Computed values

tetragonal Mo₅Si₃ by isotropic Eliashberg theory in PBEsol => superconducting temperature by isotropic Eliashberg theory 1.6 K
monoclinic SiTe₂O₈ in P2 by HSE => volume 12.5 Å³ per atom